Compound	Symmetry	Case	Functional	Remark	Result
hydroxylated (-111) surface of monoclinic HfO$_{2}$ with 2.3 terminal OH/nm² and 2.3 bridging OH/nm²	-	band of the umbrella of CH3 bonded to Al (one mode per cell) at the reacting site after the step O-H* + AlMe3 → O-AlMe2* + CH4, slab model with a cell area of 1.3 nm²	GGA-PBEsol	such values missed their lab check in r2SCAN+rVV10; the product may have lower forms	harmonic wavenumber 1160 cm^-1
amorphous HfO2 on amorphous In3GaZn2O8	-	O atom (bonded to 3 Hf at 1.99 to 2.61 Å and 1 Ag at 2.35 Å; bonded to the added Ag; 1.2 Å into the amorphous HfO2 from the interface) at interstitial Ag (charge +1; 0.5 Å into the amorphous In3GaZn2O8 from the interface) in a stack	HSE06 ΔSCF	atoms' shifts narrowly missed their lab check; one small model of the interface; includes a wider rearrangement of the stack; atoms move off their sites	O 1s chemical shift from the average binding energy in the bulk-like region of the amorphous HfO$_{2}$ in the absence of the defect 0.16 eV
m-zirconia	-	carbon-on-oxygen substitution, at the O site with 3 Zr neighbors (average distance 2.09 Å), spin moment 1 μB in the +1 charge state and 0 μB in the 0 charge state, with the 0 charge state in a metastable structure	HISS	one charge is never the lowest (negative U); such values missed their lab check	ΔE$_{rel}$ at q = +1, initial geometry q = 0 1.15 eV; Huang–Rhys factor on the q = +1 potential energy surface, starting from the q = 0 structure 22; accepting-mode phonon energy ħΩ for charge state +1, along the +1/0 configuration coordinate 46 meV; ΔE$_{rel}$ at q = 0, initial geometry q = +1 1.10 eV; Huang–Rhys factor on the q = 0 potential energy surface, starting from the q = +1 structure 21; accepting-mode phonon energy ħΩ for charge state 0, along the +1/0 configuration coordinate 45 meV
CH2CH2OH adsorbed on Mo(110) precovered with 8.9 Cl per nm²	-	1.12 nm² cell	rev-vdW-DF2	the layer rearranges into a higher form than its reference, and a lower one may exist	nearest-neighbour C_ads–Mo_surf distance 2.35 angstrom; nearest-neighbour H_ads–Mo_surf distance 2.11 angstrom; nearest-neighbour O_ads–Mo_surf distance 2.15 angstrom; longest C-H bond length in the adsorbate 1.13 angstrom; internal C-C bond length of the adsorbate 1.52 angstrom; adsorbate C–O bond length 1.45 angstrom
Ta	P42/mnm	dissolved Ir	optB86b-vdW on r2SCAN geometries	the same calculation in r2SCAN missed its lab check	activation energy for interstitial diffusion at equilibrium, referenced to the most stable site 4.35 eV
amorphous mixed oxide of indium, gallium and zinc in the atomic proportions 1:2:1	-	O atom (bonded to 1 In and 2 Ga at 1.83 to 2.17 Å) (the higher in coupling of 2 such), defect-free quenched configuration #5	r²SCAN	such values missed their lab check; a learned potential made the glass	¹⁷O quadrupolar coupling constant C_Q 5.55 MHz; quadrupolar asymmetry 0.54
the reaction Ir(EtCp)(cod)* → Ir(cyclo[CCH2CH2CHCHCH2CH2CH])(EtCp)* + H* on Ir(211) precovered with 7.7 NH per nm²	-	1.82 nm² cell, cod: 1,5-cyclooctadiene	RPBE//rev-vdW-DF2	any barrier to entering the layer is left out	saddle-point energy with respect to the gaseous reactant 2.03 eV
lanthanum and phosphorus co-doped HfO$_{2}$, antipolar orthorhombic phase (Pbca), at 3.12% and 3.12% of cation sites, respectively	-	fully relaxed Hf$_{30}$LaPO$_{64}$ supercell, one special quasi-random structure	r2SCAN+rVV10	-	effective coordination number around O 3.2; mean bond length of oxygen atoms 2.095 angstrom
β-Si$_{3}$N$_{4}$(0001) surface with 6.0 NH$_{2}$/nm² and 6.0 NH/nm²	-	reaction N-H* + N-AlMe(OiPr)* → (N)2Al(OiPr)* + CH4 (later ligand exchange; following N-H* + AlMe2(OiPr) → N-AlMe(OiPr)* + CH4; the grafted Al is bonded to one N and two NH2 of the surface), computational cell spanning 1.50 nm^2	transition-state theory on rev-vdW-DF2//r2SCAN+rVV10	r2SCAN+rVV10 missed its lab check on barriers; a higher saddle may lie on the way; other bonds change too	barrier-crossing rate constant at 100 °C expressed as log10(k/s⁻¹) 1.0; barrier-crossing rate constant at 200 °C expressed as log10(k/s⁻¹) 3.6; barrier-crossing rate constant at 300 °C expressed as log10(k/s⁻¹) 5.3; barrier-crossing rate constant at 400 °C expressed as log10(k/s⁻¹) 6.5
tetragonal (P42/nmc) Hf0.5Zr0.5O2 with Ta on 12.5% of the cation sites and N on 6.25% of the anion sites	-	stress-free, one quasi-random Hf14Zr14Ta4O60N4 cell	HSE	not checked against measurements; the tetragonal cell is distorted, and is tetragonal only on average	short lattice constant of the pseudocubic cell 5.065 angstrom; middle pseudocubic lattice parameter 5.069 angstrom; maximum pseudocubic lattice parameter 5.221 angstrom
H at an interstitial site in amorphous In-Sn oxide (In:Sn = 9:1 at. ratio)	-	-	DD-PBE0	a learned potential made the glass; not checked against measurements	s.d. across samples of the charge transition level (CTL) for +1/-1 (each charge at its own lowest-energy site, hydride-only data for charge -1) 0.12 eV
zinc-blende indium phosphide	F-43m	cadmium-on-indium substitution next to a cadmium-on-indium substitution, charge -1, spin 1/2, about C2v symmetry, nucleus: P with 2 In at 2.52 Å and 2 Cd at 2.60 Å, with the most spin	PBEsol on HSE06 geometries	probably depends on the cell's size	Voronoi spin population of the atom 0.178 electrons
zircon-type ZrSiO$_{4}$	-	aluminum-on-silicon substitution, charge 0, spin 1/2, about Cs symmetry, nucleus: Si with 4 O at 1.62 to 1.64 Å, 3.98 Å from the atom with the most spin	r2SCAN on HSE06 geometries	a lower, rearranged state exists; the isotropic part lacks core polarization	²⁹Si Fermi contact term 1.10 MHz; ²⁹Si dipolar hyperfine coupling T (A∥ = a$_{iso}$ + 2T) -0.17 MHz
Si vacancy near the Al$_{2}$O$_{3}$/4H-SiC(0001) interface	-	5.9 Å into 4H-SiC from interface 1 (Si face, (0001), 4H-SiC/Al$_{2}$O$_{3}$), site bonded to 4 C	r²SCAN	one site in one model; the defect moves or rebonds away from this site; the same calculation in HSE06 missed its lab check	ε(+2/+1) − E$_{VBM}$, 4H-SiC 0.97 eV; ε(+1/0) − E$_{VBM}$, 4H-SiC 1.63 eV; ε(0/-1) − E$_{VBM}$, 4H-SiC 1.22 eV
reactant complex of the gas-phase protolysis Nb((CH3)3CN)(N(CH3)2)3 + CH3CH(CH3)OH → Nb(CH3CH(CH3)O)((CH3)3CN)(N(CH3)2)2 + HN(CH3)2	-	singlet spin state	r2SCAN-D4//ωB97X-D3(BJ)	not checked against measurements	enthalpy relative to the separated reactants at 298 K -33.6 kJ/mol
Ag substituted at the Zr position in non-crystalline Ru$_{50}$Zr$_{50}$	-	sample mean, one value per site	r²SCAN	not checked against measurements; a learned potential made the glass; only 1 site gave a value	substitution energy relative to bulk Ag and bulk Zr 1.87 eV